Simulation summary

PBEsol run on CsTlGeCl5Br [Imm2] (remark: without LO-TO splitting) finished: maximum zone-center phonon frequency (no LO-TO splitting) = 297 cm^-1